Simulation summary

YRh2 (space group P63/mmc), (11-24) surface by r²SCAN => surface energy σ 1.89 J m⁻²
Ti2TaN3 (space group P63/mmc), (10-13) surface by r²SCAN => surface energy σ 2.55 J m⁻²
(10-1)-oriented La2TiN3 surface (space group C2/c) by r²SCAN => surface energy σ 1.03 J m⁻²
Sm2O2(CO3) (space group Pbcn), (100) surface plane by r²SCAN => surface energy σ 0.48 J m⁻²
(21-31)-oriented KBa7Bi3Te3 surface (space group R3) by r2SCAN+rVV10 (remark: may be polar) => surface energy σ 0.63 J m⁻²
(111)-oriented Rh2O3(II)-type In2O3 surface by r²SCAN => surface energy σ 1.47 J m⁻²
Ca3Hf5C5O3 (space group P4/mmm), (001) surface by PBEsol => surface energy σ 0.58 J m⁻²
(001)-oriented CaCdHfS4 surface (space group P4122) by r²SCAN => surface energy σ 0.58 J m⁻²
(101)-oriented Sc2Ta3Ge4 surface (space group Pnma) by r²SCAN => surface energy σ 1.70 J m⁻²
MoBe12 (space group I4/mmm), (101) surface, another cut by r²SCAN => surface energy σ 2.48 J m⁻²
(10-10)-oriented Ir2B surface (space group P63/mmc) by r²SCAN => surface energy σ 2.13 J m⁻²
V2Fe3Co4Pd9 (space group P4/mmm), (001) surface by r²SCAN => surface energy σ 1.57 J m⁻²
(112)-oriented Ni6Zn2C surface (space group P4/mmm) by r²SCAN => surface energy σ 2.09 J m⁻²
(10-12)-oriented YPt2Al surface (space group P63/mmc) by r²SCAN => surface energy σ 1.48 J m⁻²
Na2Ba3Sr3Ca2B6N12 (space group R-3m), (01-12) surface by r²SCAN => surface energy σ 0.90 J m⁻²
(0001)-oriented Sb2Te3 surface (space group P-3c1) by r2SCAN+rVV10 => surface energy σ 0.13 J m⁻²